r2SCAN gives Zr<sub>3</sub>Cr<sub>8</sub>Al (P1, No. 1) a V/N of 16 A^3/atom.

r2SCAN gives La2PtAu (Amm2) a V/N of 26 A^3/atom.

r2SCAN+U predicts that Rb3Cu2FeCl9 (C2/m) has a V/N of 24 A^3/atom.

r2SCAN gives Sc<sub>4</sub>IrCu<sub>2</sub>In (R-3m, No. 166) a V/N of 18 A^3/atom.

r2SCAN predicts that In<sub>2</sub>Ga<sub>2</sub>Sn (C2/m, No. 12) has a V/N of 24 A^3/atom.

r2SCAN predicts that Er<sub>2</sub>Mo<sub>3</sub>Si<sub>4</sub> (P2<sub>1</sub>/c, No. 14) has a V/N of 16 A^3/atom.

r2SCAN gives MgPd<sub>6</sub>Cu (P4/mmm, No. 123) a V/N of 15 A^3/atom.

r2SCAN gives Sc5Rh4Sn (P4/mmm) a V/N of 18 A^3/atom.

r2SCAN gives La<sub>4</sub>CuAu (Pnma, No. 62) a V/N of 29 A^3/atom.

r2SCAN predicts that K<sub>3</sub>Na<sub>2</sub>InO<sub>4</sub> (P2<sub>1</sub>/c, No. 14) has a V/N of 18 A^3/atom.

r2SCAN+rVV10 gives AgIn<sub>5</sub>Te<sub>8</sub> (C2, No. 5) a V/N of 35 A^3/atom.

r2SCAN predicts that Ca4Cu4Si3 (Cmcm) has a V/N of 20 A^3/atom.